- KOsH2Cl8 [P-1], Os-189 Mossbauer data: r2SCAN+rVV10 osmium isomer shift δ_IS (rel. to Ir-189 source) 0.12 mm/s, eQV_zz(Os) -4.47 mm/s, electric field gradient (EFG) V_zz at osmium nuclei -6.27 ×10²¹ V/m², (V_xx − V_yy)/V_zz at the Os site 0.91
- BaRhAuBi2 [P21/m]: r2SCAN+rVV10 electric field gradient (EFG) V_zz at gold nuclei -4.98 ×10²¹ V/m², (V_xx − V_yy)/V_zz at the Au site 0.16, abs(C_Q) for Au 65.9 MHz, highest nuclear quadrupole resonance frequency of gold 33.1 MHz
- NbVRhPt [Pmmm]: r²SCAN electric field gradient (EFG) V_zz at rhodium nuclei 0.89 ×10²¹ V/m², (V_xx − V_yy)/V_zz at the Rh site 0.17, electric field gradient (EFG) V_zz at platinum nuclei -3.95 ×10²¹ V/m², (V_xx − V_yy)/V_zz at the Pt site 0.33
- LaSn [Cmcm]: r²SCAN magnetic moment 0.00 μB per atom
- Mg3Nb2O8 [Cmce], Nb_i: r2SCAN with HSE06 band edges (+5/+4) CTL above the VBM 2.45 eV, (+5/+4) CTL below the CBM 3.66 eV, (+2/+1) CTL above the VBM 4.00 eV, (+2/+1) CTL below the CBM 2.11 eV, (-1/-2) CTL above the VBM 5.56 eV, (-1/-2) CTL below the CBM 0.55 eV
- CsPoF6 [R-3m]: r²SCAN electron effective mass 7.20 m_0
- AuInS2 [Ibam], Au-197 Mossbauer data: r2SCAN+rVV10 quadrupole splitting ΔE_Q of Au -5.32 mm/s, electric field gradient (EFG) V_zz at gold nuclei -50.1 ×10²¹ V/m², (V_xx − V_yy)/V_zz at the Au site 0.05
- Au6Sn12Ge [R-3], Au-197 Mossbauer data: r²SCAN quadrupole splitting ΔE_Q of Au -0.25 mm/s, electric field gradient (EFG) V_zz at gold nuclei -2.21 ×10²¹ V/m², (V_xx − V_yy)/V_zz at the Au site 0.64
- V6FeGa [Amm2]: r2SCAN + spin-orbit coupling Fe orbital moment for magnetization along the b axis 0.034 Bohr magnetons, iron orbital moment m_orb for S ∥ a 0.036 Bohr magnetons
- CaTiVIr2 [I-4m2]: r²SCAN electric field gradient (EFG) V_zz at iridium nuclei -28.0 ×10²¹ V/m², (V_xx − V_yy)/V_zz at the Ir site 0.24, abs(C_Q) for Ir 552 MHz, highest nuclear quadrupole resonance frequency of iridium 279 MHz
- MnN2S2 [P-1]: r2SCAN + spin-orbit coupling anisotropy constant K 0.065 MJ/m³, magnetic anisotropy ΔE 0.038 meV per magnetic atom
- ThPu2O6 [P-3m1]: r²SCAN calculated band gap with SOC 0.70 eV